First-principles data

trigonal ordered Sn0.5Si4.5C (P3) | GFN1-xTB (tight binding) | mh* (harmonic average over directions): 0.965 mₑ
cubic perovskite CsCaF3 (Pm-3m) | PBE (remark: doubtful) | mh* (harmonic average over directions): 3.481 mₑ
Sc2AlN3 (Immm), +1% biaxial strain in the (001) plane | PBE | mh* (harmonic average over directions): 0.408 mₑ
SiGe5N8 (I-4), -0.75% biaxial strain in the (001) plane | PBEsol (remark: doubtful) | mh* (harmonic average over directions): 1.423 mₑ
cubic Mg4ZrN4 (P-43m), biaxially strained by +0.5% in the (001) plane | rVV10 | mh* (harmonic average over directions): 1.252 mₑ
Janus SnSSe (P3m1), biaxially strained by +0.5% in the (0001) plane | PBE+D3(BJ) | mh* (harmonic average over directions): 0.679 mₑ | total energy per atom referenced to zero strain: 0.454 meV atom⁻¹ | direction-averaged in-plane stress σip (positive for tension): 0.627 GPa
cubic SrSnO3 (Pm-3m), +2% uniaxial strain along [111], other dimensions held | PBE (remark: doubtful) | mh* (harmonic average over directions): 1.045 mₑ
monoclinic ordered Hg0.25Zn0.75Te (Cm) | PBE | mh* (harmonic average over directions): 0.134 mₑ